Calculated properties

DD-PBE0 on HSE06 geometries gives C on Si's site next to S on O's site in α-quartz SiO2 in P3221 (charge -1, spin 1/2, about C1 symmetry, nucleus: Si with 4 O at 1.61 to 1.63 Å, 2.62 Å from the atom with the most spin) (remark: a lower, rearranged state exists) a net spin on the atom (in its Voronoi cell) of 0.004 electrons.
binary-encounter-Bethe (BEB) theory on G0W0 levels//ωB97X-D3(BJ) gives gaseous TePh2 (name: diphenyltellurium) (remark: not checked against measurements) an electron-impact ionization rate coefficient (Maxwellian electrons, kT = 2 eV) of 2e-15 m³/s, an electron-impact ionization rate coefficient (Maxwellian electrons, kT = 3 eV) of 1.2e-14 m³/s, an electron-impact ionization rate coefficient (Maxwellian electrons, kT = 5 eV) of 6.1e-14 m³/s and an electron-impact ionization rate coefficient (Maxwellian electrons, kT = 10 eV) of 2.7e-13 m³/s.
harmonic transition-state theory on optB88-vdW//rev-vdW-DF2 predicts that AlCl3(ads) → AlCl2(ads) + Cl(ads) on RuAl(110) with mixed Al/Ru termination (remark: the same calculation in rev-vdW-DF2 missed its lab check on barriers; it probably has a faster way to split) has a log10 of the forward rate constant in s⁻¹ (200 °C) of 11.4, a log10 of the forward rate constant in s⁻¹ (300 °C) of 11.7, a log10 of the forward rate constant in s⁻¹ (400 °C) of 11.8, a log10 of the backward rate constant in s⁻¹ (300 °C, per site at unit coverages) of 12.0 and a log10 of the reaction probability per collision from the gas (300 °C) of 0.0.
harmonic transition-state theory on r²SCAN+rVV10//rev-vdW-DF2 predicts that the reaction PF* → F* + P* on Al-terminated NiAl(100) (remark: the same calculation in rev-vdW-DF2 missed its lab check on barriers; no saddle, as the path falls straight to the products) has a log10 of the forward rate constant in s⁻¹ (200 °C) of 10.0, a log10 of the forward rate constant in s⁻¹ (300 °C) of 10.5, a log10 of the forward rate constant in s⁻¹ (400 °C) of 10.7 and a log10 of the backward rate constant in s⁻¹ (300 °C, per site at unit coverages) of -7.3.
PBEsol at r²SCAN's lattice gives a defect pair of scandium substituting for gallium and fluorine substituting for nitrogen (Sc_Ga–F_N) in gallium nitride (GaN) (q = +2, point group Cs) a bond length F-Sc (at the defect) of 2.081 Å.
PBE0-D3(BJ)/SMD//B3LYP-D4 with no outer waters gives the aqueous equilibrium [Bi(H3SiO4)(H2O)7]²⁺ + H3SiO4⁻ ⇌ [Bi(H3SiO4)2(H2O)3]⁺ + 4 H2O (ligand, in any protonation state: silicate) (remark: the same calculation in ωB97M-V/SMD missed its lab check; the method's mean absolute error on like measurements is 10.0 log units) a log10 of the binding constant at 25 °C of 19.0.
B3LYP-D4/C-PCM gives TS1 (WO2(OH)-OWO2OH + HF, W–O cleavage, WO3 cluster model, aq.) (1 further explicit water, etchant at 1 mol/L, a path on which the metal first binds the new group; at this point: W-F forms and H transfer) a W-O distance (bond to the leaving group) of 1.916 Å, a magnitude of the imaginary frequency of 257 cm-1, a W-F distance (forming bond) of 2.345 Å and an angle between the forming bond and the bond to the leaving group of 78 degrees.
LAK with a full core hole on r²SCAN geometries gives the mean spectrum of 56 random O atoms in a-In2O3 (pristine structure, 1 eV smearing, energy scale set by matching the ZnO peak to experiment) (remark: not checked against measurements; a learned potential made the glass) a peak cross-section of the O K-edge absorption (1st of 2 peaks) of 0.99 Mb and a peak cross-section of the O K-edge absorption (2nd of 2 peaks) of 0.68 Mb.
RPBE//rev-vdW-DF2 predicts that the reaction AlH(CH3)2* → AlH(CH3)* + CH3* on Al-terminated Al3Ti(110) precovered with 3.6 N(CH3)2 per nm² (1.4 nm² cell) (remark: the saddle has no imaginary mode on a rigid slab; the layer rearranges into a higher form than its reference, and a lower one may exist; it binds differently on the clean surface; the clean surface's value is doubtful) has an energy of the transition state less that on the clean surface, both relative to the gas of 0.90 eV.
HSE06 gives a defect pair of a vacant nitrogen site and phosphorus substituting for silicon (Va_N–P_Si) in β-silicon nitride (N site with 3 Si ligands, mean bond length 1.74 Å, net spin moment 0 μB when the charge is -2 and 1 μB when it is -3) (remark: it has rearranged away from the named sites) a transition level above valence band (-2/-3) of 4.11 eV and a transition level below conduction band (-2/-3) of 1.66 eV.
G0W0@ωB97X-D3(BJ)//ωB97X-D3(BJ) predicts that gaseous Rh(CO)(NH3) (name: ammine(carbonyl)rhodium) (remark: not checked against measurements) has a binding energy of occupied level 1 (counted from the highest, with levels of like energy grouped) of 6.6 eV, a binding energy of occupied level 2 (counted from the highest, with levels of like energy grouped) of 7.3 eV, a binding energy of occupied level 3 (counted from the highest, with levels of like energy grouped) of 8.1 eV, a binding energy of occupied level 4 (counted from the highest, with levels of like energy grouped) of 8.4 eV, a binding energy of occupied level 5 (counted from the highest, with levels of like energy grouped) of 8.7 eV and a binding energy of occupied level 6 (counted from the highest, with levels of like energy grouped) of 9.1 eV.
r²SCAN+rVV10 gives Ti(OiPr)4 adsorbed on bare Si0.5Ge0.5(100), with buckled dimers (p(2×2)) (non-dissociative adsorption, θ = 0.41 nm⁻²) (remark: one random arrangement of the alloy) a deformation energy of the surface of 0.89 eV, a deformation energy of the adsorbate of 1.81 eV, an interaction energy of the deformed adsorbate and surface of -5.43 eV and a nonlocal dispersion term of the adsorption energy of -0.90 eV.
B3LYP-D4/C-PCM predicts that the second transition state in the aqueous cleavage of the Si-O bond of SiF3-OHf(OH)3 (a cluster model of a silicate of Hf) by water (3 further explicit waters, in pure water, associative path; at this point: 2 H transfers) has a Si-O distance (bond to the leaving group) of 1.655 Å and a magnitude of the imaginary frequency of 404 cm-1.
RPBE//rev-vdW-DF2 predicts that the AlCl3/RhAl(110) adsorption system (Al/Rh-terminated, 3.0 CH2CHCH2/nm² preadsorbed) (1.01 nm² of surface per periodic cell) (remark: the same calculation in rev-vdW-DF2 missed its lab check on clean surfaces) has an adsorption energy (negative if bound) of -0.82 eV.
r²SCAN ΔSCF on HSE06 geometries predicts that an O atom (bonded to 2 Ga at 1.91 Å and 1 Sn at 2.02 Å; bonded to the added Sn; 4.0 Å into the amorphous InGaZnO4 from the interface) at Sn on Ga's site with added F (charge 0; 5.0 Å into the amorphous InGaZnO4 from the interface) in a stack of a-SiO2/a-InGaZnO4 stack (model 2) (remark: atoms' shifts narrowly missed their lab check; one small model of the interface) has a core-level O 1s binding-energy shift (relative to the mean line inside the amorphous InGaZnO4 without the defect) of 0.54 eV.
r²SCAN with semicore states gives a Ga atom (bonded to 4 O at 1.79 to 1.86 Å) in amorphous In-Ga-O with In:Ga = 1:1 (quenched structure 7, no defects) (remark: such values missed their lab check; a learned potential made the glass) a quadrupole coupling C_Q of ⁷¹Ga of 20.6 MHz.
r²SCAN ΔSCF predicts that a metal with a share of the trapped electrons at interstitial H (charge -1; with two electrons trapped on metals) in a-In–Ga–Zn–O with cation ratio In:Ga:Zn = 1:3:6 (remark: not checked against measurements; a learned potential made the glass; without the cell's charged background, about 0.2 eV higher per unit of positive charge; some sites may ionize in a larger cell; most sites include a lasting rearrangement of the glass; most sites are probably less stable than at charge +1) has a core-level Zn 2p binding-energy shift (relative to its element's mean in the defect-free film, lowest of 29 sites where that is Zn) of -1.06 eV and a core-level Zn 2p binding-energy shift (relative to its element's mean in the defect-free film, highest of 29 sites where that is Zn) of 0.42 eV.
harmonic transition-state theory on rev-vdW-DF2 predicts that the reaction Al(N(CH3)2)(dmap)* → Al(dmap)* + N(CH3)2* on Al/Cu-terminated θ-CuAl2(101) (dmap: 1-dimethylamino-2-propoxide) (remark: this method missed its lab check on barriers) has a log10 of the forward rate constant in s⁻¹ (200 °C) of 4.8, a log10 of the forward rate constant in s⁻¹ (300 °C) of 6.5, a log10 of the forward rate constant in s⁻¹ (400 °C) of 7.7 and a log10 of the backward rate constant in s⁻¹ (300 °C, per site at unit coverages) of 6.2.
HSE06 on r²SCAN geometries gives an O atom (neighbours In at 2.06 Å (which has 4 O), In at 2.12 Å (5 O), In at 2.15 Å (6 O); 2.56 Å from the defect) at an O vacancy with one H 2.3 Å away (charge 0; as H on metal; the missing O was bonded to 3 In; the metals nearest to the vacant site are In at 1.9 Å, In at 2.1 Å, In at 2.2 Å, In at 2.9 Å and In at 3.3 Å) in amorphous In-Zn-O with In:Zn = 5:1 (remark: a learned potential made the glass; it may ionize in a larger cell; this form is never the stable one in HSE06) a net s spin on the atom (in its PAW sphere) of 0.008 electrons and a net p spin on the atom (in its PAW sphere) of 0.078 electrons.
r2SCAN gives an O atom (bonded to 1 In and 2 Ga; 2.77 Å from the defect) at an O vacancy (charge 0; the missing O was bonded to 3 In and 1 Ga; nearest metals Ga at 1.6 Å, In at 2.0 Å, In at 2.6 Å, In at 2.6 Å and In at 3.6 Å) in a-In–Ga–Zn–O with cation ratio In:Ga:Zn = 3:2:1 (remark: such values missed their lab check; a learned potential made the glass) a quadrupole coupling C_Q of ¹⁷O of 5.52 MHz and a field-gradient asymmetry η of 0.19.
TASK on r²SCAN geometries predicts that In2O3 (Ia-3) with Se on 3.12% of the In sites (9.5×10²⁰ cm⁻³) (periodic array of neutral dopants, site beside 6 O, at the undoped r2SCAN lattice, site symmetry 1, no spin-orbit coupling) (remark: not checked against measurements; another form is close in energy, and other methods may prefer it) has a shift on doping of the lowest level into which the valence band edge splits of -0.294 eV, a spectral weight of the lowest level into which the valence band edge splits of 12 %, a shift on doping of the second-lowest level into which the valence band edge splits of -0.124 eV, a spectral weight of the second-lowest level into which the valence band edge splits of 23 %, a shift on doping of the third-lowest level into which the valence band edge splits of 0.071 eV and a spectral weight of the third-lowest level into which the valence band edge splits of 50 %.
r²SCAN with HSE06 band edges predicts that interstitial manganese (Mn_i) in tetragonal barium titanate (chemical potentials referenced to the elemental phases) (remark: the perfect host is probably unstable at 0 K; a lower state may be missing; not checked against measurements) has a formation energy with Fermi level in mid gap of -0.57 eV and a most stable charge with Fermi level in mid gap of 3 e.
PBEsol on r²SCAN geometries predicts that interstitial Zn in MoN in Pnma (remark: not checked against measurements; the perfect host can distort, which makes this less sure) has a solution energy (against bulk Zn) of 7.19 eV.
PBEsol on rescaled r²SCAN geometries predicts that a free-standing 1.09 nm thick (0001) film of TaSi2 in P6222 (5 atomic layers, 300 K, current along [11-20]) (remark: not checked against measurements) has a ballistic conductance per width (Fermi level shifted by -0.2 eV) of 8.00 G₀/nm, a ballistic conductance per width (Fermi level shifted by -0.1 eV) of 8.87 G₀/nm, a ballistic conductance per width (Fermi level shifted by +0.1 eV) of 9.56 G₀/nm and a ballistic conductance per width (Fermi level shifted by +0.2 eV) of 8.48 G₀/nm.
PBEsol on HSE06 geometries predicts that a defect pair of tungsten substituting for hafnium and nitrogen substituting for oxygen (W_Hf–N_O) in HZO (HfZrO4) in #7 (polar orthorhombic phase, Hf and Zr in alternate (001) planes, charge -1, spin 1, on the O site with 2 Hf and 2 Zr at a mean 2.19 Å, about C1 symmetry, nucleus: Zr with 6 O at 2.11 to 2.33 Å and 1 N at 2.18 Å, 3.35 Å from the atom with the most spin) (remark: hardly checked against measurements for such a metal; the isotropic part is numerically unsure by about 3 MHz; the isotropic part lacks core polarization) has an isotropic ⁹¹Zr hyperfine coupling a of -8.16 MHz.
optB88-vdW//rev-vdW-DF2 predicts that the reaction COH* → CO* + H* on Mo/Si-terminated tetragonal MoSi2(110) (remark: not checked against measurements) has a reaction energy (each species adsorbed separately) of -0.85 eV.
RPBE//r²SCAN+rVV10 predicts that the removal of one surface atom as AgO(g) on silver (111) surface, bare before adsorption, with 6.9 × 10¹⁴ O atoms/cm² adsorbed (simulation cell with a 0.86 nm² cross-section parallel to the surface) (remark: not checked against measurements; a rebuilt layer, which a real surface needn't reach; an upper bound) has a removal energy (at the easiest site found, with any ligands taken from the surface) of 3.10 eV.
PBEsol on r²SCAN geometries gives vacancy-mediated calcium diffusion in tantalum diboride (TaB2) in #191 (substituting for Ta, as a complex with a vacant Ta site) (remark: the same calculation in r2SCAN missed its lab check) an activation energy of diffusion at a fixed vacancy concentration of 6.73 eV.
DD-RSH-CAM gives barium substituting for dysprosium (Ba_Dy) in cubic dysprosium oxide (at the 8a Wyckoff position with 6 O nearest neighbours, average distance 2.28 Å) (remark: the host's gap may be too wide; this method missed its lab check; 4f levels left out) a transition level above valence band (+1/-1) of 1.83 eV and a transition level below conduction band (+1/-1) of 4.89 eV.
r2SCAN predicts that an In atom (with a share of the trapped electrons; neighbours O at 2.06, 2.20 and 2.30 Å; nearest metal Zn at 2.64 Å; 3.51 Å from the defect) at interstitial H (charge -1; as a hydroxyl; nearest metals Ga at 2.6 Å, Ga at 2.7 Å, In at 2.9 Å, Ga at 3.0 Å and Ga at 3.4 Å) in a-InGaZnO4 (remark: such values missed their lab check, which had only other elements; a learned potential made the glass; metals trap two of the electrons, and in HSE06 such forms are almost never as stable as charge +1; includes a lasting rearrangement of the glass) has a quadrupole coupling C_Q of ¹¹⁵In of 390 MHz and a field-gradient asymmetry η of 0.80.
binary-encounter-Bethe (BEB) theory on G0W0 levels//ωB97X-D3(BJ) predicts that gaseous InF2 (name: indium difluoride) (remark: not checked against measurements) has an electron energy at the peak of the ionization cross section of 108 eV.
r²SCAN+rVV10 predicts that monoclinic (P21/c) ZrO2 with N on 1.56% of the anion sites and H on 1.56% of the anion sites (stress-free, Zr32O62NH cell) (remark: not checked against measurements) has an energy relative to the polar Pca21 phase of -41.3 meV per formula unit.